formula	space group	case	theory	remark	⁷³Ge A-tensor principal component with the smallest absolute value [MHz]	⁷³Ge principal hyperfine coupling constant of intermediate magnitude [MHz]	largest-magnitude principal value of the ⁷³Ge hyperfine tensor [MHz]
Ge	-	Ti in an interstitial position (Tiᵢ), at the measured lattice, charge +2, spin 1, about C3v symmetry, nucleus: Ge with 4 Ge at 2.44 to 2.45 Å, 5.02 Å from the atom with the most spin, mean of 3 alike	HSE06 hybrid DFT	the isotropic part lacks core polarization	-7.02	-7.07	-7.53
wurtzite AlN	P63mc	Ge on Al's site next to S on N's site, charge +1, spin 1/2, about Cs symmetry, nucleus: Ge with 3 N at 1.90 to 1.91 Å and 1 S at 2.34 Å, part of the defect and with the most spin	HSE06 hybrid DFT	this charge is never the stable one; the isotropic part lacks core polarization	-293	-293	-345
tetragonal GeO₂	-	Ga–Ga defect pair (Ga_Ge–Ga_Ge), charge 0, spin 1, about Cs symmetry, nucleus: Ge with 6 O at 1.82 to 1.93 Å, 1.93 Å from the atom with the most spin	HSE06 hybrid DFT	the isotropic part lacks core polarization	4.46	4.69	5.01